Simulation summary

compound  space group  case  theory  remark  result
Nb2MnSe4  C2/m, monoclinic  treated as non-magnetic  PBEsol  -  density of electronic states g(E) within roughly 0.4 eV on either side of the Fermi level 0.873 states/eV per atom
Sr2CaMgCu4Sb4  C2/m, monoclinic  (001) biaxial strain, ε = -0.5%  PBEsol  -  density of electronic states g(E) within roughly 0.4 eV on either side of the Fermi level 0.115 states/eV per atom; total energy per atom referenced to zero strain 0.371 meV atom⁻¹; mean in-plane stress σ_∥ (positive = tensile) -0.505 GPa
MnAg3Se4  I-42m, tetragonal  treated as non-magnetic  PBEsol  -  density of electronic states g(E) within roughly 0.4 eV on either side of the Fermi level 0.659 states/eV per atom; energy difference ΔE with respect to the ferromagnetically initialised state 346.8 meV per Mn atom
SnHg2Zn3Se6  C2, monoclinic  -  v2-sregTM  -  density of electronic states g(E) within roughly 0.4 eV on either side of the Fermi level 0.157 states/eV per atom
Sn6Pb5Si5  P3m1  -  LDA  -  density of electronic states g(E) within roughly 0.4 eV on either side of the Fermi level 0.256 states/eV per atom
Ba3HfZr2Sb6  C2/m, monoclinic  -  BEEF-vdW  -  density of electronic states g(E) within roughly 0.4 eV on either side of the Fermi level 0.304 states/eV per atom
In3TeS2  P-3m1, trigonal  at the lattice parameters of Bi3TeS2  r2SCAN+D3(BJ)  -  density of electronic states g(E) within roughly 0.4 eV on either side of the Fermi level 0.282 states/eV per atom
Ag12Al5In  P-62m  -  PBEsol  -  density of electronic states g(E) within roughly 0.4 eV on either side of the Fermi level 0.268 states/eV per atom
YPtSiGe  Cm, monoclinic  -  PBEsol  -  density of electronic states g(E) within roughly 0.4 eV on either side of the Fermi level 0.319 states/eV per atom; E − E(C2/m ordering) 5.213 meV atom⁻¹
CoNiCu3  Fmm2, orthorhombic  I4mm ordered phase  PBEsol  -  density of electronic states g(E) within roughly 0.4 eV on either side of the Fermi level 0.710 states/eV per atom; spin polarisation of the electronic states near the Fermi level -47.36 %; maximum spin magnetic moment on a single atom 1.623 μB
Mn2Pd3Al  P4mm, tetragonal  (001)-layered antiferromagnetic order  PBEsol  -  density of electronic states g(E) within roughly 0.4 eV on either side of the Fermi level 0.549 states/eV per atom; spin polarisation of the electronic states near the Fermi level 11.77 %; maximum spin magnetic moment on a single atom 3.642 μB; energy difference ΔE with respect to the ferromagnetically initialised state 14.52 meV per Mn atom
AgPtB  P-3m1, trigonal  -1% axial strain in the [11-20] direction  HSE12s  doubtful: the cells may differ in a second way, such as a distortion that only some of them made, so their differences needn't come from the stated change  density of electronic states g(E) within roughly 0.4 eV on either side of the Fermi level 0.317 states/eV per atom
Hf2ZrTaS8  P3m1, trigonal  external pressure of 8 GPa  HSE06+D3(BJ)  -  density of electronic states g(E) within roughly 0.4 eV on either side of the Fermi level 0.175 states/eV per atom
Hf10Si6C  P-31m  -  r2SCAN  -  density of electronic states g(E) within roughly 0.4 eV on either side of the Fermi level 0.464 states/eV per atom
TaTi2Mo3  I4/mmm, tetragonal  -  optB88-vdW  -  density of electronic states g(E) within roughly 0.4 eV on either side of the Fermi level 1.315 states/eV per atom
Nb2IrAl3  P63/mmc, hexagonal  -  PBEsol  -  density of electronic states g(E) within roughly 0.4 eV on either side of the Fermi level 0.533 states/eV per atom
FeO2Br  C2/m  -  r2SCAN  -  density of electronic states g(E) within roughly 0.4 eV on either side of the Fermi level 0.598 states/eV per atom; maximum spin magnetic moment on a single atom 4.027 μB
Zr7W6O30  P3, trigonal  -  vdW-DF3-opt1  -  density of electronic states g(E) within roughly 0.4 eV on either side of the Fermi level 0.213 states/eV per atom
TaPt6Pb  Cmmm, orthorhombic  P4/mmm ordered phase  r2SCAN+SOC  -  density of electronic states g(E) within roughly 0.4 eV on either side of the Fermi level 0.506 states/eV per atom
Sc3As2Se  C2/m, monoclinic  Immm ordered phase  r2SCAN  -  density of electronic states g(E) within roughly 0.4 eV on either side of the Fermi level 0.333 states/eV per atom
FeMn3Pt3  P1, triclinic  -  HSE06  -  density of electronic states g(E) within roughly 0.4 eV on either side of the Fermi level 0.381 states/eV per atom; maximum spin magnetic moment on a single atom 4.213 μB
La4Zn4Al3In  Pm, monoclinic  -0.75% axial strain in the [100] direction  HISS  -  density of electronic states g(E) within roughly 0.4 eV on either side of the Fermi level 0.413 states/eV per atom; total energy per atom referenced to zero strain 0.391 meV atom⁻¹; uniaxial stress σ (positive in tension) -0.739 GPa
HfTiPt3Ni3  Fmmm, orthorhombic  external pressure of 6 GPa  r2SCAN  -  density of electronic states g(E) within roughly 0.4 eV on either side of the Fermi level 0.436 states/eV per atom
VPtAl  P63/mmc, hexagonal  (0001)-layered antiferromagnetic order  r2SCAN  doubtful: this method may have relaxed the cell to another structure than the given one  density of electronic states g(E) within roughly 0.4 eV on either side of the Fermi level 0.621 states/eV per atom; spin polarisation of the electronic states near the Fermi level -20.12 %; maximum spin magnetic moment on a single atom 2.059 μB; energy relative to the ferromagnetically initialized configuration -180.9 meV per V atom